Computed values

Compound	System	Method	Remark	Result
the reaction N(CH3)2* + N2H4* → HN(CH3)2* + NH2NH* on Mo(110)	-	r2SCAN+rVV10//rev-vdW-DF2	not checked against measurements	reaction energy at infinite separation of the adsorbed species -0.52 eV
otherwise H-covered 4H-SiC(11-20)	reaction CH3* → CH2* + H* (decomposition of an adsorbed fragment; the group's H moves to a surface C atom that is bonded to its site) at two bonded surface atoms (Si-CH3 and bare C), 1.07 nm² cell	HSE06-D3(BJ)//r2SCAN+rVV10	not checked against measurements	reaction energy (ΔE_rxn) 0.01 eV
amorphous SiO2 with 4.1 OH per nm²	reaction O-H* + HfCp(NMe2)3 → O-Hf(C5H5)(NMe2)2* + HNMe2 (HfCp(NMe2)3 = (cyclopentadienyl)tris(dimethylamido)hafnium) at a full inhibitor layer of methanesulfonic acid (bound by MeSO3H + OH* → CH3SO3* + H2O; 3.4 per nm²), less one molecule per cell,, 1.45 nm² cell	rev-vdW-DF2//r2SCAN+rVV10	not checked against measurements; one patch of a glass that a learned potential made; the slab has a lower form	overall energy change of reaction from isolated reactants to isolated products -0.39 eV
the reaction Ti(cyclo[CCHCHCHCH])* → Ti* + cyclo[CCHCHCHCH]* on Al-terminated γ-TiAl(110)	-	rev-vdW-DF2	this method puts whole depositions too far uphill	reaction energy at infinite separation of the adsorbed species 1.76 eV
2×1-reconstructed Si(001) with rebonded SB steps and no spectator adsorbates	reaction SiH2Cl* → SiH2* + Cl* (decomposition of an adsorbed fragment; the group's Cl moves to a surface Si atom that is three or more bonds from its site, and its Si atom bonds to a surface Si atom that is bonded to its site) at two neighbouring rebonded atoms at a step's foot (Si-SiH2Cl and Si-Cl), surface cell area 4.73 nm²	HSE06-D3(BJ)//r2SCAN+rVV10	not checked against measurements; a bare dimer is flat rather than buckled in some state; its electronic state is in doubt; the steps were kept buckled, though a level form with spins is lower in some methods	best-site reaction energy to the product, among the sites sampled -0.92 eV
surface reaction SiH4_ads → SiH3_ads + H_ads on NiSi(010) terminated by both Ni and Si atoms (axis convention b < a < c)	-	r2SCAN+rVV10//rev-vdW-DF2	not checked against measurements; a pose with a barely broken bond is lower	reaction energy at infinite separation of the adsorbed species -0.65 eV
*CH2CHC(O)CHCCHC → *CHCHC(O)CHCCHC + *H over Ni(111)	-	RPBE//rev-vdW-DF2	not checked against measurements	reaction energy at infinite separation of the adsorbed species 0.16 eV
*CH3CH(CH3)O → *CH3C(CH3)O + *H over Ir(111)	-	r2SCAN+rVV10//rev-vdW-DF2	not checked against measurements	reaction energy at infinite separation of the adsorbed species -0.34 eV
the reaction cyclo[C(C(C)(CH2))CCC(CH3)(O)CHCH]* → cyclo[C(C(C)(CH))CCC(CH3)(O)CHCH]* + H* on Ru(10-11)	-	RPBE//rev-vdW-DF2	not checked against measurements	reaction energy at infinite separation of the adsorbed species 0.18 eV
the reaction AlH2(iPr-amd)* → AlH(iPr-amd)* + H* on Al/Co-terminated CoAl(110)	iPr-amd: N,N'-diisopropylacetamidinate	optB88-vdW//rev-vdW-DF2	this method puts whole depositions too far uphill	reaction energy at infinite separation of the adsorbed species -0.04 eV
bare Cu(111)	reaction [C2H3O2]* + Hf(NMe2)4 → NMe2* + [C2H3O2]Hf(NMe2)3* (Hf(NMe2)4 = tetrakis(dimethylamido)hafnium) at a full inhibitor layer of acetic acid (bound by AcOH → C2H3O2* + ½ H2; 6.7 per nm²), less one molecule per cell,, 1.48 nm² cell	rev-vdW-DF2//r2SCAN+rVV10	not checked against measurements	reaction energy from the separated reactants to the adsorbed products -0.52 eV
SiCl2* → SiCl* + Cl* on the Si-terminated NbSi2(10-12) surface	-	rev-vdW-DF2	not checked against measurements	reaction energy at infinite separation of the adsorbed species -0.88 eV